- MoO2Cl2 on an otherwise clean Ni(111) surface, adsorbed as the whole molecule, 1.20 per square nanometre: vdW-DF2 (remark: at best metastable, as a reacted form is lower in r2SCAN+rVV10) shortest adsorbate–surface Mo–Ni distance 2.48 Å